First-principles data

At the optB86b-vdW level, Al3 Cu2 Sc1 in P6/mmm shows a computed band gap of 0.00 eV.

At the vdW-DF level, Ga3 In2 P3 S3 in Pmm2 shows a computed band gap of 0.69 eV.

At the r²SCAN level, the (100) face of Ag1 Cl5 K4 in I4 (4.8 Å film) shows a computed band gap of 3.40 eV.

At the SOGGA level, Pr1 Sn2 in Cmmm shows a computed band gap of 0.00 eV.

According to HSE, Cs1 Hf2 K1 Te4 in Pm has a computed band gap of 0.00 eV.

At the HISS level, Al4 Cu1 Ir5 in P4/mmm shows a computed band gap of 0.00 eV.

According to N12-SX, the (11-20) surface of InAl2NAs2 in P3m1 (5.8 Å film) has a computed band gap of 1.36 eV.

At the TASK level, Ca3 Mg4 in I4/mmm shows a computed band gap of 0.00 eV.

According to HISS, the (110) surface of BaCuBi in I41md (10.0 Å film) has a computed band gap of 0.90 eV.

According to HSE, Ir2PtAl3 in P4/mmm has a computed band gap of 0.00 eV.

According to B3LYP, Al4 As3 Ga1 P2 in Imm2 has a computed band gap of 2.67 eV.

According to v2-sregTM, the (101) surface of Zr4Mn in I4/m (8.9 Å film) has a computed band gap of 0.00 eV.

At the GGA-PBEsol level, the (11-20) face of Ag4 Al3 in R3m (4.4 Å film) shows a computed band gap of 0.00 eV.

According to TPSS, Hf1 Ir2 Sc1 in Cmmm has a computed band gap of 0.00 eV.

According to HSE, the (001) surface of Ba2MoO4 in I4/mmm (20.2 Å film) has a computed band gap of 0.00 eV.

At the HSE12s level, the (100) face of As1 Cu1 Ga2 Te2 in I-4m2 (4.2 Å film) shows a computed band gap of 1.05 eV.

According to WC, the (10-10) face of Al1 Cu3 in P6_3/mmc (8.9 Å film) has a computed band gap of 0.00 eV.

At the HSE level, the (010) surface of Ba3Sr3Mg2 in Immm (8.9 Å film) shows a computed band gap of 0.00 eV.

According to HSE, Hf2ZrPdNiCuAl3 in Pm has a computed band gap of 0.00 eV.

According to GGA-PBEsol, the (11-20) face of Hg3 Mg1 S3 Se1 in R3m (8.3 Å film) has a computed band gap of 1.07 eV.

Experimentally, CsAgCl2 (Cmcm) has an optical gap of 4.38 eV (powder, indirect, microcrystals grown with NaCl additive (Na/Ag = 0.5), Tauc plot). At the HSE level, the (001) face of orthorhombic CsAgCl2 (11.1 Å film) shows a computed band gap of 4.13 eV.

According to HSE, the (110) face of Ag1 Al2 Mn1 in P4/mmm (5.9 Å film) has a computed band gap of 0.00 eV.

At the DD-RSH-CAM level, Cd1 Nb1 O6 V1 in Amm2 shows a computed band gap of 6.24 eV.

At the HSE level, the (100) surface of ZrAu3 in Pmmn (4.8 Å film) shows a computed band gap of 0.00 eV.